DFT results

| Crystal | Symmetry | System | Theory | Result |
|---|---|---|---|---|
| As4 Ga2 Mg1 Sn1 | #121 | - | r2SCAN meta-GGA | lattice parameter along the a axis 5.840 Å; lattice parameter c 11.77 Å |
| Li2 Pd1 Sb1 | #216 | neutral lithium antisite on the antimony site (LiSb), pure-element reservoirs, 32-atom supercell | PET-OMAD-S (machine-learned potential) | energy of formation 1.60 eV |